Calculated properties

| formula | symmetry | system | functional | remark | ΔE$_{sub}$ [eV] |
|---|---|---|---|---|---|
| monoclinic V$_2$Se$_3$ | No. 8 | Mn$_{V}$ (site 2 of 3), 1 in 12 | DFT (PBEsol) | doubtful: the cells may be in different spin or electronic states, so their differences needn't come from the stated change | 1.03 |
| tetragonal LaRuFeP$_2$ | No. 119 | Lu$_{La}$, 1 in 5 | r2SCAN+SOC | - | 0.95 |
| Ga4As3Sb | Pmm2 | Se substituting for As (site 1 of 2), 1 in 12 | PBEsol+D3(BJ) | doubtful: it includes the strain energy of another functional's geometry | 0.30 |
| K2InBiCl6 | R3 | Ba substituting for K (site 2 of 2), 1 in 8 | BLYP | doubtful: it includes the strain energy of another functional's geometry | -0.67 |
| tetragonal SrMgPdGe$_2$ | No. 119 | Cd$_{Pd}$, 1 in 5 | DFT (PBEsol) | - | 0.64 |
| orthorhombic Ti$_4$GeN$_2$ | No. 63 | Sn$_{Ti}$ (14-fold site), 1 in 24 | hybrid DFT (HSE06) | - | 4.46 |
| hexagonal Ti$_2$GaN | No. 194 | Zr$_{Ti}$, 1 in 16 | r2SCAN+SOC | - | 0.47 |
| monoclinic PbCO$_2$Cl | No. 12 | B$_{C}$, 1 in 8 | MACE-MPA-0 (machine-learned potential) | - | -1.50 |
| tetragonal MnAl$_3$ | No. 139 | Zn$_{Al}$ (site 1 of 2), 1 in 27 | DFT (r2SCAN) | - | 0.05 |
| fcc Ir | Fm-3m | Ge substituting for Ir, 1 in 27 | MS1 | doubtful: it includes the strain energy of another functional's geometry | 0.57 |
| rhombohedral Sb$_2$SSe$_2$ | No. 160 | Br$_{S}$, 1 in 7 | r2SCAN+D3(BJ)-ATM+SOC | doubtful: it includes the strain energy of another functional's geometry | -0.25 |
| tetragonal Nb$_2$Ir$_2$In | No. 127 | Sn$_{In}$, 1 in 6 | hybrid DFT (HSE06) | - | 0.14 |
| rhombohedral Ga$_2$Al$_5$P$_7$ | No. 160 | As$_{P}$ (site 5 of 7), 1 in 21 | hybrid DFT (HSE06) | doubtful: it includes the strain energy of another functional's geometry | 0.26 |
| alpha-NaVO$_3$ | - | F$_{O}$ (2-fold site), 1 in 24 | DFT (r2SCAN) | - | 0.58 |
| cubic WCrFeAl | No. 216 | Si$_{Al}$, 1 in 8 | r2SCAN+rVV10 | doubtful: the cells may be in different spin or electronic states, so their differences needn't come from the stated change | -0.23 |
| monoclinic Rh$_3$CuGa$_4$ | No. 12 | Mn$_{Rh}$ (12-fold site), 1 in 12 | MACE-MPA-0 (machine-learned potential) | - | 1.05 |
| hexagonal Mg$_2$Cu$_3$P | No. 194 | Cd$_{Mg}$, 1 in 12 | hybrid DFT (HSE06) | doubtful: it includes the strain energy of another functional's geometry | 0.56 |
| orthorhombic V$_{13}$W$_3$ | No. 38 | Ti$_{W}$ (next to 12 V and 2 W), 1 in 6 | PET-OMat-S (machine-learned potential) | - | 0.43 |
| rhombohedral La$_2$AsBi | No. 166 | S$_{Bi}$, 1 in 7 | PET-MAD-S 1.6 (machine-learned potential) | - | -2.45 |
| tetragonal Cs$_3$MgH$_5$ | No. 140 | Sb$_{Mg}$, 1 in 4 | vdW-DF2 | doubtful: it includes the strain energy of another functional's geometry | 3.38 |
| monoclinic Pt$_2$Te$_3$ | No. 12 | Mg$_{Pt}$ (next to 3 Pt and 3 Te), 1 in 12 | rVV10 | - | 0.22 |
| monoclinic AgCuGa$_2$Se$_2$Te$_2$ | No. 5 | I$_{Te}$, 1 in 10 | WC | doubtful: it includes the strain energy of another functional's geometry | 0.12 |
| monoclinic Cu$_2$CdSnS$_3$Se | No. 8 | Sb$_{Sn}$, 1 in 4 | PET-OMat-S+D3(BJ) (machine-learned potential) | - | 1.28 |
| hexagonal AlB$_2$ | No. 191 | Ge$_{Al}$, 1 in 8 | r2SCAN+D3(BJ) | - | 2.76 |